DFT results

Task: estimate the DD-r²SCAN result for a C–O defect pair (CSi–ON) in β-Si3N4 (lowest-energy configuration for each charge state) (remark: not checked against measurements).
Answer: lowest principal value of the elastic dipole tensor for q = +1, EF = E_VBM (positive = expansive) -21.6 eV, median eigenvalue of Pij for q = +1 and EF = Ev (positive = lattice expansion) -13.0 eV and largest principal elastic dipole component, q = +1, Fermi level referenced to and set at the VBM (positive sign for lattice dilation) 2.4 eV

Task: estimate the DFT-HSE06 result for a native B interstitial (B(i)) in c-BN (lowest-energy configuration for each charge state) (remark: not checked against measurements).
Answer: algebraically smallest eigenvalue of Pij, the elastic dipole tensor, in the 0 charge state (positive if the crystal expands) 20.2 eV, P2 (q = 0), elastic dipole tensor eigenvalue with P1 ≤ P2 ≤ P3 (positive for expansion) 29.0 eV and largest eigenvalue of the defect force-dipole tensor at charge 0 (positive when the defect expands the lattice) 44.1 eV

Task: estimate the DFT-r2SCAN result for an interstitial Pt atom (Pt(i)) in hexagonal GaN (in the lowest-lying minimum on its diffusion path) (remark: not checked against measurements).
Answer: algebraically smallest eigenvalue of Pij, the elastic dipole tensor, in the 0 charge state (positive if the crystal expands) 24.4 eV, P2 (q = 0), elastic dipole tensor eigenvalue with P1 ≤ P2 ≤ P3 (positive for expansion) 24.6 eV and largest eigenvalue of the defect force-dipole tensor at charge 0 (positive when the defect expands the lattice) 34.8 eV

Q: What does DD-r²SCAN give for B on Mg's site next to a vacancy of Mg in MgO (Fm-3m) (in its lowest form at each charge) (remark: not checked against measurements)?
A: The lowest principal value of the elastic dipole tensor for q = +1, EF = E_VBM (positive = expansive) is 0.2 eV, the median eigenvalue of Pij for q = +1 and EF = Ev (positive = lattice expansion) is 4.8 eV and the largest principal elastic dipole component, q = +1, Fermi level referenced to and set at the VBM (positive sign for lattice dilation) is 10.8 eV.

Q: What does DD-r²SCAN give for a substitutional Mg impurity at the Al site (MgAl) in corundum (Al2O3) (lowest-energy configuration for each charge state) (remark: not checked against measurements)?
A: The lowest principal value of the elastic dipole tensor for q = -1, EF = E_VBM (positive = expansive) is 1.5 eV, the median eigenvalue of Pij for q = -1 and EF = Ev (positive = lattice expansion) is 11.1 eV and the largest principal elastic dipole component, q = -1, Fermi level referenced to and set at the VBM (positive sign for lattice dilation) is 11.1 eV.

Task: estimate the DFT-PBEsol result for a substitutional Si impurity at the Al site (SiAl) in L12 Al3Sc (remark: not checked against measurements).
Answer: P_min, lowest principal value of the elastic dipole tensor Pij (P > 0 for expansion) -2.6 eV, P2, elastic dipole tensor eigenvalue with P1 ≤ P2 ≤ P3 (positive for expansion) -2.6 eV and largest eigenvalue of the defect force-dipole tensor (positive when the defect expands the lattice) -1.2 eV

Q: What does DFT-r2SCAN give for an interstitial H atom (H(i)) in tetragonal HfSiO4 (I41/amd) (in the lowest-lying minimum on its diffusion path) (remark: not checked against measurements)?
A: The lowest principal value of the elastic dipole tensor for q = -1, EF = E_VBM (positive = expansive) is -2.7 eV, the median eigenvalue of Pij for q = -1 and EF = Ev (positive = lattice expansion) is 4.4 eV and the largest principal elastic dipole component, q = -1, Fermi level referenced to and set at the VBM (positive sign for lattice dilation) is 13.6 eV.

Q: What does DFT-HSE06 give for a F–H defect pair (F(O)–H(i)) in bromellite (BeO) (lowest-energy configuration for each charge state) (remark: not checked against measurements)?
A: The algebraically smallest eigenvalue of Pij, the elastic dipole tensor, in the 0 charge state (positive if the crystal expands) is 7.3 eV, the P2 (q = 0), elastic dipole tensor eigenvalue with P1 ≤ P2 ≤ P3 (positive for expansion) is 9.5 eV and the largest eigenvalue of the defect force-dipole tensor at charge 0 (positive when the defect expands the lattice) is 16.9 eV.